Compound, Symmetry, Case, Method, Hole mass (harmonic mean over directions) [m_e], Energy relative to the unstrained cell [meV/atom], "Mean in-plane stress, positive in tension [GPa]"
silver aluminum telluride, I-42d, +1.6% biaxial strain in the (001) plane, rev-vdW-DF2, 0.240, 2.013, 0.632